* RbNaMgO2, (001) film, about 9 Å thick (on the ordered crystal's own axes), with Cs for the outermost Rb: DFT (PBEsol) nearest-neighbor distance averaged over all atoms 2.183 Å, out-of-plane distance between the outermost atoms 8.608 Å, separation between a replacement atom and the closest atom in the rest of the thin film 2.959 Å